Simulation summary

1. diamond cubic silicon in Fd-3m, no. 227, defect pair of an interstitial vanadium atom and a substitutional gold impurity, charge -1, spin 3/2, about C3v symmetry, nucleus: Si with 4 Si at 2.34 to 2.36 Å, 5.97 Å from the atom with the most spin, mean of 3 alike: DFT-HSE06 (remark: sensitive to the k-mesh; the isotropic part lacks core polarization) eigenvalue of A(²⁹Si) closest to zero -4.18 MHz, ²⁹Si hyperfine parameter A2 (principal values ordered by magnitude) -4.23 MHz, largest-magnitude principal component of A(²⁹Si) -5.29 MHz
2. 4H-silicon carbide, defect pair of a scandium substitutional on silicon and a magnesium substitutional on silicon, 4H polytype, charge -1, spin 1, on the hexagonal site of Si and the quasi-cubic site of Si, about C1 symmetry, nucleus: Si with 4 C at 1.80 to 1.89 Å, 1.8 Å from the atom with the most spin: DFT-HSE06 (remark: the ground state is unsure; the isotropic part lacks core polarization) eigenvalue of A(²⁹Si) closest to zero 14.4 MHz, ²⁹Si hyperfine parameter A2 (principal values ordered by magnitude) 14.6 MHz, largest-magnitude principal component of A(²⁹Si) 15.2 MHz